DFT results

| Crystal | Space group | System | Functional | Remark | Result |
|---|---|---|---|---|---|
| Al$_{2}$In$_{2}$PAs$_{3}$ | #12 | - | PBEsol | without LO-TO splitting | highest optical phonon frequency at Γ 261 cm⁻¹ |
| Ca$_{2}$RuNi$_{2}$ | #71 | - | r2SCAN | - | heat of formation -0.02 eV per atom |
| TlHF$_{2}$ | #166 | uniaxial [0001] strain of +1% | r2SCAN | - | average Poisson strain -0.517 % |
| NiSn4 | I4/mmm | +2.4% biaxial strain in the (001) plane | optB88-vdW | - | electronic density of states near the Fermi level (within about 0.2 eV) 0.547 states/eV per atom; strain energy per atom 10.34 meV per atom; mean in-plane normal stress in the tension-positive convention 2.851 GPa |